Computed values

- Ni2GaSn2 in No. 164, (0001) face, no spin: DFT (r2SCAN) work function 4.64 eV
- CrB-type titanium monoboride, (010) face: DFT (r2SCAN) work function 3.36 eV
- HfZr2P in P42/n, (001) surface: DFT (r2SCAN) work function 3.82 eV
- MgRhSn2 in No. 62, (101) face: DFT (r2SCAN) work function 4.03 eV
- NbWRe2 in No. 225, (110) face: DFT (r2SCAN) work function 4.71 eV
- L12 YPt3 in No. 221, (221) face: DFT (r2SCAN) work function 4.13 eV
- IrCu2Zn in No. 129, (102) face: DFT (r2SCAN) work function 4.71 eV
- Ti2TaAu2B4 in P21/m, (001) surface: DFT (r2SCAN) work function 4.42 eV
- Ti3Si2N6 in No. 166, (0001) face: DFT (r2SCAN) work function 5.07 eV
- Fe2Al3 in C2/m, (112) surface: DFT (r2SCAN) work function 4.44 eV
- YBe2 in No. 191, (10-11) face: DFT (r2SCAN) work function 2.92 eV
- Zr3Sn in No. 221, (221) face: DFT (r2SCAN) work function 3.72 eV
- Na2Ca9Sn3O4 in Cmmm, (110) surface: r2SCAN+rVV10 work function 2.49 eV
- Pt8Ge in No. 139, (100) face: DFT (r2SCAN) work function 5.28 eV
- Cu24Al7Te in No. 221, (110) face: DFT (r2SCAN) work function 4.33 eV
- CaSnAs2 in R-3m, (10-11) surface: r2SCAN+rVV10 work function 3.53 eV